| crystal | system | functional | remark | result |
|---|---|---|---|---|
| In-Ga-O in the amorphous phase (In:Ga at. ratio 1:1) | O atom (bonded to 2 In and 1 Ga; 2.85 Å from the defect) at an O vacancy (charge 0; the missing O was bonded to 2 In and 1 Ga; nearest metals Ga at 1.7 Å, In at 1.9 Å, In at 2.0 Å, Ga at 3.7 Å and In at 3.7 Å) | DFT (r2SCAN) | such values missed their lab check; a learned potential made the glass; the structure isn't a minimum in HSE06 | C_Q(¹⁷O) 5.38 MHz; quadrupolar asymmetry parameter ηQ 0.30 |
| amorphous InGaZnO_x (In/Ga/Zn molar ratio 1/4/1) | O atom (bonded to 2 Ga and 1 Zn; 3.05 Å from the defect) at interstitial H (charge -1; as a hydroxyl; nearest metals Ga at 2.4 Å, Ga at 2.5 Å, Ga at 2.9 Å, In at 3.1 Å and Ga at 3.3 Å) | LAK on r2SCAN geometries | such values missed their lab check; a learned potential made the glass; metals trap two of the electrons, and in HSE06 such forms are almost never as stable as charge +1 | C_Q(¹⁷O) 5.65 MHz |
| amorphous InGaZnO_x (In/Ga/Zn molar ratio 1/1/4) | O atom (bonded to 2 Ga and 2 Zn at 1.84 to 2.10 Å), pristine structure from quench run 3 | DFT (r2SCAN) | such values missed their lab check; a learned potential made the glass | C_Q(¹⁷O) 2.24 MHz; quadrupolar asymmetry parameter ηQ 0.88 |
| In-Zn-O in the amorphous phase (In:Zn at. ratio 1:1) | O atom (bonded to 4 Zn; 2.44 Å from the defect) at interstitial H (charge -1; as a hydroxyl; nearest metals Zn at 2.4 Å, Zn at 2.6 Å, Zn at 2.7 Å, Zn at 2.7 Å and Zn at 2.9 Å) | HSE06 on r2SCAN geometries | such values missed their lab check; a learned potential made the glass; it may ionize in a larger cell; metals trap two of the electrons, and in HSE06 such forms are almost never as stable as charge +1; includes a lasting rearrangement of the glass | C_Q(¹⁷O) 2.13 MHz |